Rh<sub>2</sub>LaP<sub>2</sub> (space group #129), (100) facet, film thickness 8.3 Å / HISS (remark: doubtful) / workfunction 4.03 eV
Sc<sub>3</sub>Se, (001)-oriented slab, about 8 Å thick, with aluminum in place of the outermost scandium / HSE06 / workfunction 3.93 eV